At the r2SCAN level, zirconium nitride in Fm-3m ([1-10] shear on (110) at fixed hydrostatic p = 4 GPa, other σ$_{ij}$ relaxed, σ and ε taken with respect to the unsheared state at p) (remark: past the first instability in r2SCAN) shows a shortest Zr–N bond length at peak stress among bonds present in the unstrained crystal of 2.15 Å and a longest Zr-N distance at maximum stress among pairs that are neighbours in the undeformed lattice of 2.61 Å.